Crystal	System	Method	Remark	Result
SiOCH, modeled as methylated amorphous SiO₂ with 2.8 Si-CH₃ and 1.4 OH per nm²	reaction [C7H17NO2Si]H* + Ru(EtCp)2 → [C7H17NO2Si]Ru(EtCp)* + EtCpH (Ru(EtCp)2 = bis(ethylcyclopentadienyl)ruthenium) at a full inhibitor layer of (3-aminopropyl)triethoxysilane (bound by APTES + H* → SiC7H18NO2* + C2H6O; 0.7 per nm²), A = 1.45 nm² per cell	rev-vdW-DF2//r²SCAN+rVV10	not checked against measurements; one patch of a glass that a learned potential made; the slab may have a lower form	E(adsorbed products) − E(separated reactants) 1.18 eV
bare Mo(110) slab	reaction MoCl5 → MoCl4* + Cl* at a full inhibitor layer of phenylphosphonic acid (bound by PhPO3H2 → PC6H6O3* + ½ H2; 2.0 per nm²), less one molecule per cell,, A = 1.54 nm² per cell	optB88-vdW//r²SCAN+rVV10	not checked against measurements	E(adsorbed products) − E(separated reactants) -6.51 eV
OH-terminated wz-CoO(0001), 5.7 bridge-bonded OH per nm², a model for cobalt's native oxide	reaction Hf(NO3)4 → Hf(NO3)3* + NO3*, A = 1.40 nm² per cell	rev-vdW-DF2//r²SCAN+rVV10	not checked against measurements; this method nearly closes the oxide's gap	E(adsorbed products) − E(separated reactants) -2.63 eV
Si(110) slab with one H adsorbed on each Si atom of the top layer	reaction Ru(dmbd)(CO)3 → Ru(dmbd)(CO)2* + CO (Ru(dmbd)(CO)3 = tricarbonyl(2,3-dimethylbutadiene)ruthenium), A = 1.25 nm² per cell	rev-vdW-DF2//r²SCAN+rVV10	not checked against measurements	E(adsorbed products) − E(separated reactants) 0.77 eV; energy of the separated products relative to the separated reactants 0.91 eV; desorption energy of the gaseous by-product 0.14 eV
amorphous MoO₃ with an OH density of 4.1 nm⁻², as a model of native Mo oxide	reaction [C2H5O]* + Ru(EtCp)2 → EtCp* + [C2H5O]Ru(EtCp) (Ru(EtCp)2 = bis(ethylcyclopentadienyl)ruthenium) at a full inhibitor layer of ethanol (bound by EtOH + OH* → C2H5O* + H2O; 3.4 per nm²), less one molecule per cell,, A = 1.46 nm² per cell	optB88-vdW//r²SCAN+rVV10	not checked against measurements; one patch of a glass that a learned potential made	energy of the separated products relative to the separated reactants 2.06 eV
bare W(110) slab	reaction MoO2(acac)2 → MoO(acac)2* + O* (MoO2(acac)2 = bis(acetylacetonato)dioxomolybdenum) at a full inhibitor layer of aniline (bound by aniline → C6H6N* + ½ H2; 2.7 per nm²), A = 1.48 nm² per cell	optB88-vdW//r²SCAN+rVV10	not checked against measurements	E(adsorbed products) − E(separated reactants) -2.70 eV
surface-hydroxylated (-111)-oriented monoclinic HfO₂ carrying 2.3 terminally bound and 2.3 bridged OH per nm²	reaction O-H* + MoCl5 → O-MoCl4* + HCl at a full inhibitor layer of (dimethylamino)trimethylsilane (bound by SiMe3(NMe2) + H* → SiC3H9* + C2H7N; 3.1 per nm²), less one molecule per cell,, A = 1.31 nm² per cell	optB88-vdW//r²SCAN+rVV10	not checked against measurements; the reference layer relaxed to a lower form	energy of the separated products relative to the separated reactants -0.19 eV
β-Si3N4(0001) with 6.0 OH and 6.0 NH per nm², carrying the product of O-H* + Mo(MeCp)(CO)2(NO) → O-Mo(CO)2(NO)* + MeCpH	reaction Mo(CO)2(NO)* + H2 → Mo(CO)(NO)(H2)* + CO, A = 1.50 nm² per cell	HSE06-D3(BJ)//r²SCAN+rVV10	not checked against measurements; the precursor's own reaction is doubtful; the slab has a lower form	E(adsorbed products) − E(separated reactants) 0.93 eV; energy of the separated products relative to the separated reactants 1.13 eV; desorption energy of the gaseous by-product 0.20 eV
bare Ta(110) slab	reaction Hf(NMe2)4 → HfC6H18N3* + C2H5N* + H* (in which further bonds part too; Hf(NMe2)4 = tetrakis(dimethylamido)hafnium), A = 1.23 nm² per cell	rev-vdW-DF2//r²SCAN+rVV10	not checked against measurements	E(adsorbed products) − E(separated reactants) -4.50 eV
bare Co(0001)	reaction C2H5O* + H2O → EtOH + OH* at a full inhibitor layer of ethanol (bound by EtOH → C2H5O* + ½ H2; 5.4 per nm²), 1.47 nm² cell	RPBE//r²SCAN+rVV10	r2SCAN+rVV10 missed its lab check on layers' densities and losses	E(adsorbed products) − E(separated reactants) 0.71 eV; energy of the separated products relative to the separated reactants 0.00 eV; desorption energy of the gaseous by-product -0.71 eV
Si0.5Ge0.5(100)-(2×1), with one H on each dimer atom	reaction Ge-H* + SiH3Cl → Ge-Cl* + SiH4, 1.22 nm² cell	rev-vdW-DF2//r²SCAN+rVV10	not checked against measurements; one random arrangement of the alloy	E(adsorbed products) − E(separated reactants) -0.14 eV; energy of the separated products relative to the separated reactants 0.02 eV; desorption energy of the gaseous by-product 0.16 eV
distorted cubic TaN(100), bare	reaction RuCpEt(CO)2 → C9H9O2Ru* + H* (by C-H scission, with the H going to the surface's N; RuCpEt(CO)2 = dicarbonyl(cyclopentadienyl)(ethyl)ruthenium), A = 1.54 nm² per cell	rev-vdW-DF2//r²SCAN+rVV10	not checked against measurements; a structure isn't fully relaxed; its electronic state is in doubt; the ideal slab's distortion is peculiar to this cell	reaction energy from the separated reactants to the adsorbed products, with the surface annealed -1.65 eV
amorphous Al₂O₃ film surface with an areal OH density of 7.2/nm²	reaction MoCl5 → MoCl4* + Cl* at a full inhibitor layer of benzoic acid (bound by PhCOOH + OH* → C7H5O2* + H2O; 4.5 per nm²), less one molecule per cell,, A = 1.11 nm² per cell	optB88-vdW//r²SCAN+rVV10	not checked against measurements; a product has no bond to the surface, and might desorb; a surface atom is drawn up, over an unknown barrier; one patch of a glass that a learned potential made; the slab has a lower form	E(adsorbed products) − E(separated reactants) -1.19 eV
H-terminated 4H-SiC(0001) (one H per surface Si atom)	reaction Si-H* + Hf(OtBu)4 → Si-OtBu* + HfH(OtBu)3 (Hf(OtBu)4 = tetrakis(tert-butoxo)hafnium), A = 1.56 nm² per cell	optB88-vdW//r²SCAN+rVV10	not checked against measurements; on the hexagonally stacked one of this polytype's two terraces	E(adsorbed products) − E(separated reactants) -0.30 eV; energy of the separated products relative to the separated reactants 0.64 eV; desorption energy of the gaseous by-product 0.94 eV
bare Ru(0001)	reaction Cu(hfac)2 → C10HCuF12O4* + H* (by C-H scission; Cu(hfac)2 = bis(hexafluoroacetylacetonato)copper) at a full inhibitor layer of (dimethylamino)trimethylsilane (bound by SiMe3(NMe2) → SiC5H14N* + ½ H2; 1.9 per nm²), 1.57 nm² cell	rev-vdW-DF2//r²SCAN+rVV10	not checked against measurements; the inhibitors move aside, over an unknown barrier	E(adsorbed products) − E(separated reactants) -0.81 eV
bare TiN(100) surface	reaction Ir(acac)3 → IrC5H7O2* + C5H7O2* + C5H7O2* (in which further bonds part too; Ir(acac)3 = tris(acetylacetonato)iridium), A = 1.78 nm² per cell	optB88-vdW//r²SCAN+rVV10	not checked against measurements; other bonds change too	reaction energy from the separated reactants to the adsorbed products, with the surface annealed -5.36 eV